First-principles data

formula; system; functional; remark; result
H/Si(001)-(2×1) with ε∥ = +1.5%; "reaction Si3H8(g) + H* → SiH3* + Si2H6(g) (exchange with a surface group; the molecule's Si atom gives one of its own H atoms to the leaving group, and takes the surface's) at a surface Si atom, 2.44 nm² surface cell"; r2SCAN+rVV10; the saddle covers only part of the step; "TS distance between the two Si atoms that become bonded 3.46 Å; TS bond distance Si-H, shorter of the two bonds formed in the reaction 1.58 Å; distance between Si and H at the transition state, the longer of two bonds the reaction forms 2.09 Å; R(Si-Si) in the transition-state geometry, bond broken 3.02 Å; TS bond length of the shorter of the two Si–H bonds that are cleaved 1.53 Å; TS bond length of the longer of the two Si–H bonds that are cleaved 1.72 Å"
the aqueous cleavage of the Ge-Ge bond of GeH2(OH)-GeH3 (a cluster model of germanium) by F⁻; 3 further explicit waters, etchant at 1 mol/L, associative path; PBE0-D3(BJ)/SMD//B3LYP-D4; this method missed its lab check; "ΔGRC relative to isolated reactants (T = 25 °C) 27.1 kJ/mol; free-energy difference at 25 °C (first intermediate, an adduct, minus separated reactants) 52.7 kJ/mol; Gibbs free energy of TS2 (Ge–Ge bond cleavage) relative to the separated reactants at 25 °C 116.7 kJ/mol; ΔG of the second intermediate vs. separated reactants (bond broken, new group bound to the center, 25 °C) 110.5 kJ/mol; Gibbs free energy change ΔG from the free reactants to the 3rd intermediate (bond broken, central atom bearing a new group) at 25 °C 116.3 kJ/mol; G_rel of the 4th TS (H transfer, 25 °C, zero at separated reactants) 127.7 kJ/mol"
amorphous Al2O3/amorphous InGaZnO4 heterostructure; "O atom (bonded to 1 H at 0.98 Å, 1 Ga at 1.91 Å and 1 Zn at 1.92 Å; bonded to the added H; 1.7 Å into the amorphous InGaZnO4 from the interface) at an O vacancy with added 2 H (charge +4; 1.8 Å into the amorphous InGaZnO4 from the interface) in a stack"; HSE06 ΔSCF; "atoms' shifts narrowly missed their lab check; one small model of the interface; includes a wider rearrangement of the stack; atoms move off their sites; the passivant doesn't stay bonded at the defect; the defect has rebonded away from its first site"; O 1s core-level shift relative to the same atom in the defect-free structure 3.46 eV
bare Pt(111) surface relative to amorphous SiO2 with 4.1 OH nm⁻²; initial uptake of Mo(CO)6 with no inhibitor, gas-phase precursor at a pressure of 10 Pa; transition-state theory on optB88-vdW//r2SCAN+rVV10 (no better than guessing on published processes); "r2SCAN+rVV10 missed its lab check on sticking probabilities; first steps on ideal surfaces, not a film's selectivity; one patch of a glass that a learned potential made; the slab has a lower form; this approach missed its lab check on selectivity; uptake on Pt(111) may be too high"; "log10[uptake rate on Pt(111) / uptake rate on SiO2] at 150 °C 7.1; log10[uptake rate on Pt(111) / uptake rate on SiO2] at 250 °C 6.6; log10[uptake rate on Pt(111) / uptake rate on SiO2] at 350 °C 6.2"